First-principles data

| crystal | space group | case | method | result |
|---|---|---|---|---|
| (100) RbLi2F3 surface | #71 | 3.8 Å film | DFT-PBEsol | electron affinity 1.1 eV |
| (110) HoOH surface | #216 | 3.7 Å film | BEEF-vdW | electron affinity 3.9 eV |
| Cd3S2Se | P63mc | (10-10) surface, 7.3 Å film | DFT-HSE06 | calculated smallest direct gap 2.355 eV |
| Ti2Rh | #139 | Ca-on-Rh substitution, 1 in 9 | DFT-r2SCAN | density of states within about 0.4 eV of the Fermi level 0.733 states/eV per atom |